Calculated properties

[r2SCAN meta-GGA] C diffusion along the Σ9 (221)[1-10] symmetric tilt grain boundary in fcc Cu (remark: this method missed its lab check): solute segregation energy from the preferred site in bulk copper (negative for binding) = -0.70 eV